First-principles data

Pd6Ge2Si (P-62m, #189) by AM05 => density of states within about 0.2 eV of the Fermi level 0.250 states/eV per atom
Fe2B3 (Cmcm, #63) by HSE06 => density of states within about 0.2 eV of the Fermi level 0.206 states/eV per atom, spin polarisation near the Fermi level -38.53 %, largest spin moment on one atom 3.384 μB
B19 MoRh (Pmma), +2% biaxial strain in the (100) plane, other dimensions held by vdW-DF3-opt2 => density of states within about 0.2 eV of the Fermi level 0.873 states/eV per atom, mean Fermi velocity 4.623 10⁵ m/s
Ni5Ag2Sb (I4/mmm, #139) by PBEsol+SOC => density of states within about 0.2 eV of the Fermi level 0.720 states/eV per atom
La2MnCo3P4 (P-4m2, #115) by HSE06 => density of states within about 0.2 eV of the Fermi level 0.293 states/eV per atom, shear modulus (Hill average) 88.08 GPa, Young's modulus (Hill average) 219.7 GPa, elastic constant C11 281.3 GPa, elastic constant C12 94.15 GPa, elastic constant C13 98.29 GPa
Mg2RuCu (P4/mmm, #123), (110) in-plane biaxial strain of +2% by SCAN => density of states within about 0.2 eV of the Fermi level 0.455 states/eV per atom, mean Fermi velocity 4.598 10⁵ m/s
CoCu (R-3m, #166) by PBEsol => density of states within about 0.2 eV of the Fermi level 0.988 states/eV per atom, mean Fermi velocity 3.400 10⁵ m/s, spin polarisation near the Fermi level -65.23 %, largest spin moment on one atom 1.541 μB, energy relative to the Amm2 structure 26.89 meV/atom
Be4OsGe (F-43m, #216) by r2SCAN => density of states within about 0.2 eV of the Fermi level 0.175 states/eV per atom, shear modulus (Hill average) 79.31 GPa, Young's modulus (Hill average) 208.8 GPa, elastic constant C11 401.8 GPa, elastic constant C12 82.86 GPa, elastic constant C44 47.67 GPa
NiGe3S2Te2 (R-3m, #166) by r2SCAN => density of states within about 0.2 eV of the Fermi level 0.544 states/eV per atom
Pd2NiSi4 (C2/m), +1.6% uniaxial strain along [100] by rev-vdW-DF2 => density of states within about 0.2 eV of the Fermi level 0.344 states/eV per atom
Cs3Rb3Bi2 (P3m1, #156) by vdW-DF2 => density of states within about 0.2 eV of the Fermi level 0.709 states/eV per atom
MgGa2Te4 (I422, #97), at 4 GPa by PBEsol => density of states within about 0.2 eV of the Fermi level 0.106 states/eV per atom
Mn2FePtPd2 (P4mm, #99) by r²SCAN+rVV10 (remark: not the ground state) => density of states within about 0.2 eV of the Fermi level 0.483 states/eV per atom, spin polarisation near the Fermi level -52.20 %, largest spin moment on one atom 4.106 μB
rock salt CdO, biaxially strained by +2% in the (001) plane, cell otherwise fixed by vdW-DF3-opt2 => density of states within about 0.2 eV of the Fermi level 0.248 states/eV per atom, mean Fermi velocity 2.198 10⁵ m/s, energy relative to the unstrained cell 9.080 meV/atom, mean in-plane stress, positive in tension 5.315 GPa
Zr3Ti3CN2 (P31m, #157) by BEEF-vdW => density of states within about 0.2 eV of the Fermi level 0.980 states/eV per atom, spin polarisation near the Fermi level 8.27 %, largest spin moment on one atom 0.128 μB
SbTeSe3 (P21/m, #11) by OFR2 => density of states within about 0.2 eV of the Fermi level 0.424 states/eV per atom
alpha-TiAu by vdW-DF => density of states within about 0.2 eV of the Fermi level 0.547 states/eV per atom, mean Fermi velocity 3.933 10⁵ m/s
BaTiH4 (R-3m, #166) by optB88-vdW => density of states within about 0.2 eV of the Fermi level 0.528 states/eV per atom
RuRhCo2Al4 (I4/mmm, #139) by BLYP => density of states within about 0.2 eV of the Fermi level 0.282 states/eV per atom
D1a MoNi4, -0.75% uniaxial strain parallel to [110] by LDA => density of states within about 0.2 eV of the Fermi level 1.025 states/eV per atom
Ge5Si4C (Imm2, #44) by PBEsol => density of states within about 0.2 eV of the Fermi level 0.089 states/eV per atom
Nb3C2N (Immm, #71) by LAK => density of states within about 0.2 eV of the Fermi level 0.357 states/eV per atom
Zr3ReAl3Si2 (P-62m, #189), uniaxially strained by +3% along [0001], zero transverse strain by r²SCAN+SOC => density of states within about 0.2 eV of the Fermi level 0.512 states/eV per atom
Pt (R-3m, #166) by PBEsol => density of states within about 0.2 eV of the Fermi level 1.831 states/eV per atom, mean Fermi velocity 3.523 10⁵ m/s